Task: estimate the HSE06-D3//r²SCAN+rVV10 result for Zr(NEtMe)4 adsorbed on α-cristobalite SiO2(101) with 4.9 F per nm² (adsorbed as the whole molecule, 0.61 per square nanometre) (remark: not checked against measurements).
Answer: adsorption energy (negative if bound) -0.79 eV

Task: estimate the optB88-vdW//rev-vdW-DF2 result for atomic Cl on tetragonal-phase MoSi2(112), Si termination, precovered by 4.0 PF3 groups per nm² (in-plane cell area 1.24 nm²) (remark: the same calculation in rev-vdW-DF2 missed its lab check on clean surfaces; the surface itself rearranges; the layer rearranges into a lower form than its reference; an adsorbed state may be short-lived; the layer has a lower arrangement that the search missed; the search may have missed a lower arrangement of the layer).
Answer: adsorption energy (negative if bound) -3.91 eV

Q: What does RPBE//rev-vdW-DF2 give for Ru(C2H5)Cp(CO)2 adsorbed on Ru(10-15) precovered with 11.8 H per nm² (in-plane cell area 1.69 nm²) (remark: the same calculation in rev-vdW-DF2 missed its lab check on clean surfaces)?
A: The adsorption energy (negative if bound) is 0.68 eV.

Q: What does RPBE//rev-vdW-DF2 give for Si2Cl6/Si-terminated Mo3Si(110) with an F precoverage of 14.8 nm⁻² (in-plane cell area 1.35 nm²) (remark: the same calculation in rev-vdW-DF2 missed its lab check on clean surfaces; the surface itself rearranges; the layer rearranges into a lower form than its reference; may include a further rebuilding of the surface)?
A: The adsorption energy (negative if bound) is 0.23 eV.

Q: What does ωB97M-V//r²SCAN+rVV10 give for Ru(EtCp)2 adsorbed on amorphous Al2O3 with 7.2 F per nm² (adsorbed as the whole molecule, 0.45 per square nanometre) (remark: not checked against measurements; one small patch, and a learned potential made the glass; the surface is metastable, as it has a lower form)?
A: The adsorption energy (negative if bound) is -1.30 eV.

Q: What does r²SCAN+rVV10 give for SiMe3(NMe2) adsorbed on Pt(111), with a quarter layer of O in fcc hollows (2×2) (adsorbed as the whole molecule, 0.94 per square nanometre) (remark: not checked against measurements)?
A: The adsorption energy (negative if bound) is -1.25 eV.

Task: estimate the optB88-vdW//rev-vdW-DF2 result for Al(CH3)3 on the Al/Rh-terminated RhAl(110) surface at an initial Rh adatom coverage of 15.8 nm⁻² (in-plane cell area 1.01 nm²) (remark: the same calculation in rev-vdW-DF2 missed its lab check on clean surfaces; a bond is so stretched that an adsorbate may be little more than its pieces; an adsorbed state may be short-lived; it may split as it lands).
Answer: adsorption energy (negative if bound) -2.49 eV and change in adsorption energy from the clean surface (positive if weaker) -1.07 eV

Task: estimate the r²SCAN+rVV10//rev-vdW-DF2 result for H2/Al-terminated Al3Ti(110) with an I precoverage of 8.6 nm⁻² (in-plane cell area 1.4 nm²) (remark: the same calculation in rev-vdW-DF2 missed its lab check on clean surfaces; the surface itself rearranges; the layer rearranges into a lower form than its reference; the layer has a lower arrangement that the search missed; the search may have missed a lower arrangement of the layer; may include a further rebuilding of the surface).
Answer: adsorption energy (negative if bound) -0.06 eV and change in adsorption energy from the clean surface (positive if weaker) -0.02 eV

Task: estimate the ωB97M-V//r²SCAN+rVV10 result for dicobalt hexacarbonyl tert-butylacetylene adsorbed on Ge(100)-(2×1), with one Cl on each dimer atom (adsorbed as the whole molecule, 0.78 per square nanometre) (remark: not checked against measurements).
Answer: adsorption energy (negative if bound) -0.70 eV

Task: estimate the rev-vdW-DF2//r²SCAN+rVV10 result for Si(OEt)4 adsorbed on amorphous HfO2 with 6.7 F per nm² (adsorbed as the whole molecule, 0.84 per square nanometre) (remark: not checked against measurements; one small patch, and a learned potential made the glass; the surface is metastable, as it has a lower form).
Answer: adsorption energy (negative if bound) -1.99 eV

Q: What does r²SCAN+rVV10//rev-vdW-DF2 give for MoOBr3 adsorbed on Si-terminated Mo5Si3(110) (remark: the same calculation in rev-vdW-DF2 missed its lab check)?
A: The adsorption energy (negative if bound) is -3.82 eV and the formation energy (against Mo(s), HBr(g), H2O(g) and H2(g)) is -4.58 eV.

Q: What does rev-vdW-DF2//r²SCAN+rVV10 give for HBr on the Si(100)-(2×1):Br surface, one Br on every dimer atom (adsorbed as the whole molecule, 0.85 per square nanometre) (remark: not checked against measurements)?
A: The adsorption energy (negative if bound) is -0.17 eV.

Q: What does RPBE//rev-vdW-DF2 give for adsorbed Al(CH3)3 on Al3Sc(111) (mixed Al/Sc termination, Br precoverage 7.7 nm⁻²) (in-plane cell area 1.16 nm²) (remark: the same calculation in rev-vdW-DF2 missed its lab check on clean surfaces)?
A: The adsorption energy (negative if bound) is 0.21 eV.

Task: estimate the r²SCAN+rVV10//rev-vdW-DF2 result for Al(N(CH3)2)3 adsorbed on Al-terminated RuAl(100) precovered with 5.0 Cl per nm² (1.61 nm² cell) (remark: the same calculation in rev-vdW-DF2 missed its lab check on clean surfaces).
Answer: adsorption energy (negative if bound) -3.81 eV

Task: estimate the optB88-vdW//rev-vdW-DF2 result for Al(N(CH3)2)3 adsorbed on Al/Ni-terminated NiAl(110) precovered with 2.4 acac per nm² (1.64 nm² cell, acac: acetylacetonate) (remark: the same calculation in rev-vdW-DF2 missed its lab check on clean surfaces).
Answer: adsorption energy (negative if bound) -0.68 eV and change in adsorption energy from the clean surface (positive if weaker) 2.01 eV

Task: estimate the rev-vdW-DF2 result for Al(iPr-amd)I2 adsorbed on Al/Cu-terminated η2-CuAl(001) (axes b < c < a) (iPr-amd: N,N'-diisopropylacetamidinate) (remark: this method missed its lab check; some starts fell apart, so it may be short-lived).
Answer: adsorption energy (negative if bound) -1.99 eV and formation energy (against Al(s), CH4(g), NH3(g), HI(g) and H2(g)) 1.26 eV

Q: What does HSE06-D3//r²SCAN+rVV10 give for iPrOH adsorbed on fluorinated bixbyite In2O3(111), with 3.4 bridging F per nm² (adsorbed as the whole molecule, 0.56 per square nanometre) (remark: not checked against measurements)?
A: The adsorption energy (negative if bound) is -1.45 eV.

Task: estimate the rev-vdW-DF2//r²SCAN+rVV10 result for Sn(NMe2)4 adsorbed on bare wurtzite ZnO(10-10) (adsorbed as the whole molecule, 0.75 per square nanometre) (remark: not checked against measurements).
Answer: adsorption energy (negative if bound) -3.04 eV

Q: What does optB88-vdW//rev-vdW-DF2 give for CHCCHCCO on the (100) surface of rhodium (remark: the same calculation in rev-vdW-DF2 missed its lab check)?
A: The adsorption energy (negative if bound) is -5.60 eV and the formation energy (against CH4(g), H2O(g) and H2(g)) is 5.27 eV.

Q: What does rev-vdW-DF2 give for SiH3N(CH3)2 adsorbed on Si-terminated CoSi2(111) precovered with 0.7 iPr-dad per nm² (1.49 nm² cell, iPr-dad: 1,4-diisopropyl-1,4-diazabutadiene) (remark: this method missed its lab check on clean surfaces; it may split as it lands)?
A: The adsorption energy (negative if bound) is -0.94 eV.

Q: What does RPBE//rev-vdW-DF2 give for SiH3N(CH3)2 adsorbed on Ru/Si-terminated CsCl-type RuSi(110) precovered with 4.1 N(CH3)2 per nm² (in-plane cell area 0.97 nm²) (remark: the same calculation in rev-vdW-DF2 missed its lab check on clean surfaces; the surface itself rearranges; the layer rearranges into a higher form than its reference, and a lower one may exist; a pose with a barely broken bond is lower; an adsorbed state may be short-lived)?
A: The adsorption energy (negative if bound) is 0.83 eV.

Task: estimate the RPBE//rev-vdW-DF2 result for Ir(hfac)(CO)2 adsorbed on Ir(111) precovered with 11.2 Al per nm² (1.61 nm² cell, hfac: hexafluoroacetylacetonate) (remark: the same calculation in rev-vdW-DF2 missed its lab check on clean surfaces; the surface itself rearranges; it may split as it lands; the search may have missed a lower arrangement of the layer).
Answer: adsorption energy (negative if bound) -3.65 eV

Task: estimate the RPBE//rev-vdW-DF2 result for SiH3Cl/NiSi(111) (Ni/Si termination, Cp precoverage 1.9 nm⁻²) (in-plane cell area 1.54 nm²) (remark: the same calculation in rev-vdW-DF2 missed its lab check on clean surfaces; an adsorbed state may be short-lived).
Answer: adsorption energy (negative if bound) 0.21 eV

Q: What does rev-vdW-DF2 give for WCl6 adsorbed on Si-terminated tetragonal WSi2(112) precovered with 4.8 I per nm² (1.24 nm² cell) (remark: this method missed its lab check on clean surfaces; the layer rearranges into a higher form than its reference, and a lower one may exist)?
A: The adsorption energy (negative if bound) is -0.48 eV.

Task: estimate the rev-vdW-DF2 result for SiH2Br2 adsorbed on Sc/Si-terminated ScSi(010) (axes c < a < b) (remark: this method missed its lab check; an adsorbate has partly split; some starts fell apart, so it may be short-lived).
Answer: adsorption energy (negative if bound) -3.16 eV and formation energy (against HBr(g), SiH4(g) and H2(g)) -4.68 eV

Task: estimate the r²SCAN+rVV10//rev-vdW-DF2 result for Mo(acac)3 adsorbed on Mo(110) precovered with 9.1 H per nm² (1.75 nm² cell, acac: acetylacetonate) (remark: the same calculation in rev-vdW-DF2 missed its lab check on clean surfaces).
Answer: adsorption energy (negative if bound) -5.70 eV and change in adsorption energy from the clean surface (positive if weaker) 1.59 eV

Q: What does ωB97M-V//r²SCAN+rVV10 give for CoCp2 adsorbed on fluorinated β-Ga2O3(010), with 2.9 terminal F and 8.7 bridging F per nm² (adsorbed as the whole molecule, 0.73 per square nanometre) (remark: not checked against measurements; the surface is metastable, as it has a lower form; a bond of the surface opens)?
A: The adsorption energy (negative if bound) is -1.70 eV.

Q: What does RPBE//rev-vdW-DF2 give for Cl/NbSi2(10-12) (adatom, Si-terminated surface, preadsorbed F at 13.7 nm⁻²) (in-plane cell area 1.53 nm²) (remark: the same calculation in rev-vdW-DF2 missed its lab check on clean surfaces; the surface itself rearranges; may include a further rebuilding of the surface)?
A: The adsorption energy (negative if bound) is -2.36 eV and the change in adsorption energy from the clean surface (positive if weaker) is 0.86 eV.

Q: What does HSE06-D3//r²SCAN+rVV10 give for dicobalt hexacarbonyl tert-butylacetylene adsorbed on GaN(0001), with NH2 on three in four of the top Ga atoms and NH3 on the rest (adsorbed as the whole molecule, 0.95 per square nanometre) (remark: not checked against measurements; the slab has an unscreened polarization field)?
A: The adsorption energy (negative if bound) is -0.94 eV.

Q: What does HSE06-D3//r²SCAN+rVV10 give for SiMe2(NMe2)2 adsorbed on 4H-SiC(0001), with one H on each top Si atom (adsorbed as the whole molecule, 1.02 per square nanometre) (remark: not checked against measurements)?
A: The adsorption energy (negative if bound) is -0.54 eV.

Task: estimate the RPBE-D3//r²SCAN+rVV10 result for Hf(OEt)4 adsorbed on hydroxylated anatase TiO2(001), with 4.7 terminal OH per nm² (adsorbed as the whole molecule, 0.39 per square nanometre) (remark: not checked against measurements; the real surface's reconstruction is left out; counts from the monomer, though the vapour can be largely dimers).
Answer: adsorption energy (negative if bound) -1.85 eV

Task: estimate the r²SCAN+rVV10 result for phenylamine on clean GaP(110) (adsorbed as the whole molecule, 0.80 per square nanometre) (remark: this method missed its lab check).
Answer: adsorption energy (negative if bound) -1.44 eV